RhCoCuAl$_{3}$(010) surface (No. 38), 10.4 Å thick by PET-OMat-S (machine-learned potential) → surface energy per unit area 1.4 J m-2
PtPd4Bi, (010) film, about 8 Å thick (on the ordered crystal's own axes), with Au for the outermost Pd by rMS-RPBEl → E$_{vac}$ − E$_{F}$ 4.9 eV
orthorhombic Cu$_{2}$ZnSiS$_{4}$, Pb$_\text{Cu}$ defect, 1 out of 8 by r2SCAN+rVV10 → total spin magnetic moment of the cell 1 Bohr magnetons, largest local spin magnetic moment μ$_{spin}$ 0.178 Bohr magnetons
V3S5 (P1) by DFT (LDA) → average DOS within approximately ±0.4 eV of the Fermi level 0.591 states/eV per atom, degree of spin polarisation around E$_{F}$ 22.47 %, largest local spin magnetic moment μ$_{spin}$ 2.054 Bohr magnetons